Computed values

HISS gives the (010) surface plane of orthorhombic AgW<sub>5</sub> (space group Cmmm) (13.9 Å film) an electronic DOS in a window of about ±0.2 eV centered on the Fermi energy of 0.666 states/eV per atom.
r2SCAN+rVV10 predicts that the (11-20) surface plane of trigonal Al<sub>2</sub>Cu<sub>3</sub>NiHf<sub>2</sub> (space group P3m1) (4.1 Å film) has an electronic DOS in a window of about ±0.2 eV centered on the Fermi energy of 0.690 states/eV per atom.